formula, symmetry, system, method, remark, result
diamond (carbon), -, "silver on a lattice site (Ag_{C}), q = -2, S = 1/2, approximate Cs symmetry", DD-PBE0 on HSE06 geometries, -, total spin-up minus spin-down population of the Ag atoms 0.23 electrons; total spin-up minus spin-down population of the C atoms 0.77 electrons
β-silicon nitride, -, "hafnium–hafnium defect pair (Hf_{Si}–Hf_{Si}), charge -1, spin 1/2, about C1 symmetry, nucleus: Si with 4 N at 1.68 to 1.75 Å, 3.0 Å from the atom with the most spin", PBEsol on HSE06 geometries, -, Voronoi spin population of the atom 0.072 electrons
molybdenum (Mo), "Im-3m, no. 229", "(100) cleavage through a layer of interstitial H, H coverage 2.52 atoms nm⁻² or 1 per 4 primitive 1×1 cells, no net cell charge, cleavage through a 1.58 Å interlayer gap", r²SCAN, r2SCAN probably overstates the clean faces' magnetism, unrelaxed W_sep at large separation 6.893 J/m^2
reactant complex of the gas-phase protolysis Mo((CH3)3CN)2(N(CH3)2)2 + H2O2 → Mo((CH3)3CN)2(N(CH3)2)(OOH) + HN(CH3)2, -, singlet spin state, PBE0-D3(BJ)//ωB97X-D3(BJ), not checked against measurements, enthalpy at 298 K with respect to the infinitely separated reactants -33.1 kJ mol⁻¹
cubic BAs, F-43m, "Si migration by the vacancy mechanism, path: the lowest for long-range travel, on B's site, paired with a vacancy of B, charge -2", PBEsol, not checked against measurements, "E_m 3.40 eV; migration volume (positive if pressure raises the barrier) 2.2 Å³; dE_m/dε for in-plane biaxial strain, (001) plane (ε > 0 in tension, min. over orientations) -99 meV/%; strain derivative of the migration barrier for biaxial strain in the (001) plane (tensile positive), maximum over orientations 73 meV/%; smallest signed change in migration barrier per unit tensile strain over all orientations, uniaxial stress along [110] -55 meV/%; max. dE_m/dε over orientations (uniaxial stress ∥ [110], tensile ε > 0) 58 meV/%"
W diffusion along the coincidence interface between Cu (111) and the (0001) face of β-Si3N4, -, "9:1 supercell match, relative rotation 0°, with the strain (-0.3% and -0.3%) applied to Si3N4", PBEsol, the same calculation in r2SCAN missed its lab check; an idealized interface, "Arrhenius activation energy for diffusion along [-101], including any point-defect formation term 2.06 eV; Arrhenius activation energy for diffusion along [1-21], including any point-defect formation term 2.06 eV"
bare (111)-oriented palladium surface, -, "Si atom (bonded to N and 3 C) of intact adsorbed SiMe3(NMe2), surface concentration Γ = 0.95 nm⁻²", r²SCAN+rVV10, -, silicon–nitrogen bond length 1.82 Å; minimum Si–C bond length 1.86 Å; longest Si–C bond length 1.88 Å; z coordinate relative to the highest non-hydrogen atom of the slab without adsorbate 3.4 Å
reaction Pt(CH3)3(Cp)* → Pt(cyclo[CCHCHCHCH])(CH3)3* + H* on Pt(111), -, -, harmonic transition-state theory on r²SCAN+rVV10//rev-vdW-DF2, "the same calculation in rev-vdW-DF2 missed its lab check on barriers; the barrier may be too low, as DFT didn't follow the whole path", log10 of the forward rate constant in s⁻¹ at 200 °C 7.3; log10 of the forward rate constant in s⁻¹ at 300 °C 8.3; log10 of the forward rate constant in s⁻¹ at 400 °C 9.0; log10 of the reactive sticking probability at 300 °C 0.0